Simulation summary

According to DFT-PBEsol, Ba2SnAsBi in #36 has an electronic density of states near the Fermi level (within about 0.2 eV) of 0.148 states/eV per atom.

According to DFT (r2SCAN), CrCs2OBr5 in #107 has a hole effective mass (harmonic mean over directions) of 1.222 mₑ and a maximum local spin moment of 1.454 Bohr magnetons.

At the HSEsol level, Al2Ga3Ti3 in #47 shows a Debye characteristic temperature from elastic data of 532.5 K.

According to WC, ordered K0.25Rb0.75LiTe in #107 ((001) in-plane biaxial strain of -0.5%) has a mean atomic volume of 31.1 Å3/atom.

At the DFT (r2SCAN) level, Te2SeSO8 in #8 shows a hole effective mass (harmonic mean over directions) of 3.493 mₑ.

According to vdW-DF3-opt2, Cu2Te in P21/c has an energy relative to the C2/m phase of 60.74 meV/atom.

According to vdW-DF-cx, K2BaCd2Se4 in C2/m (remark: doubtful: it includes the strain energy of another functional's geometry) has a formation enthalpy of -1.23 eV/atom.

According to vdW-DF, infinite-layer CuSrO2 ((100) in-plane biaxial strain of -1.2%) has a mean atomic volume of 14.1 Å3/atom.